Simulation summary

compound & symmetry & case & functional & remark & energy of cleavage [J/m2] \\
\hline
HfSnS2Se2 & Pm & sheet, 3 layers & SevenNet-0+D3(BJ) (machine-learned potential) & - & 0.4 \\
W$_3$S$_4$Se$_2$ & Cm, no. 8 & two-dimensional crystal, 1 layer thick & PBE+D3(BJ) & - & 0.6 \\
SnSSe & P2/m, no. 10 & two-dimensional crystal, 1 layer thick & PBE+D3(BJ) & - & 0.3 \\
GeSb2Se4 & R3m & sheet, 1 layer & rev-vdW-DF2 & - & 0.4 \\
SnHfSe$_2$Te$_2$ & Pm, no. 6 & two-dimensional crystal, 1 layer thick & PBE+D3(BJ) & - & 0.3 \\
Cr$_2$SbBr$_2$I & Pmm2, no. 25 & two-dimensional crystal, 1 layer thick & LDA & doubtful & 0.2 \\
ordered SnS$_{0.5}$Se$_{1.5}$ & P2$_1$/m, no. 11 & two-dimensional crystal, number of layers: 2 & PBE+D3(BJ) & - & 0.4 \\
AlBiS$_3$ & P3m1, no. 156 & two-dimensional crystal, number of layers: 2 & LDA & - & 0.3 \\
epsilon-InSe & P-6m2 & sheet, 2 layers & optB88-vdW & - & 0.3 \\
MoSTe & R3m, no. 160 & two-dimensional crystal, number of layers: 2 & LDA & - & 0.4 \\
1T-TiSe2 & P-3m1 & sheet, 3 layers & PBE+D3(BJ) & - & 0.6 \\
1T-VTe2 & P-3m1 & sheet, 1 layer & r²SCAN+D3(BJ) & - & 0.4 \\
ordered WSe$_{1.5}$S$_{0.5}$ & Cm, no. 8 & two-dimensional crystal, 1 layer thick & PET-OMAD-S+D3(BJ) (machine-learned potential) & - & 0.9 \\
MoSeTe & P-3m1, no. 164 & two-dimensional crystal, 1 layer thick & MACE-MPA-0+D3(BJ) (machine-learned potential) & - & 0.5 \\
Hf2ZrSe6 & P-31m & sheet, 1 layer & r²SCAN+D3(BJ)-ATM & - & 0.3 \\
2H-molybdenum ditelluride & - & two-dimensional crystal, number of layers: 2 & LDA & - & 0.3 \\
HfTe2 & P-3m1 & sheet, 1 layer & LDA & - & 0.4 \\
WNbSe$_4$ & Pmmn, no. 59 & two-dimensional crystal, number of layers: 2 & PBE+D3(BJ) & - & 0.6 \\
Sn$_2$GeSe$_6$ & C2/m, no. 12 & two-dimensional crystal, 1 layer thick & SevenNet-0+D3(BJ) (machine-learned potential) & - & 0.3 \\
α-tin monoxide & P4/nmm, no. 129 & two-dimensional crystal, number of layers: 2 & vdW-DF-cx & - & 0.6 \\
copper metasilicate & Pmma, no. 51 & two-dimensional crystal, number of layers: 2 & PBE+D3(BJ) & not the ground state & 0.6 \\
Bi$_3$SbTe$_6$ & Pm, no. 6 & two-dimensional crystal, 1 layer thick & PBE+D3 & - & 0.3 \\
MoWSSe$_3$ & Cm, no. 8 & two-dimensional crystal, number of layers: 2 & PBE+D3(BJ) & - & 0.6 \\
arsenic nitride & Cmc2$_1$, no. 36 & two-dimensional crystal, 1 layer thick & LDA & - & 0.3 \\